DFT results

crystal & method & remark & migration barrier of the pair of substitutional Si and a vacancy on Ru sites (along [1-100]) [eV] & migration barrier of the pair of substitutional Si and a vacancy on Ru sites (along [11-2-2]) [eV] & migration barrier of the Si interstitial or interstitialcy (along [1-100]) [eV] & migration barrier of the Si interstitial or interstitialcy (along [11-2-2]) [eV] \\
\hline
Si transport along the (11$\bar{2}$3)/[1$\bar{1}$00] symmetric tilt grain boundary in hexagonal close-packed Ru & DFT-r2SCAN & this method missed its lab check & 1.46 & 1.46 & 0.95 & 2.03 \\